Calculated properties

compound & symmetry & method & ρ [g cm⁻³] & E$_{hull}$ (compound itself excluded from the hull) [meV per atom] \\
\hline
Li2Cr(CO3)(PO4) & P21 & r2SCAN+U & 2.86 & 27 \\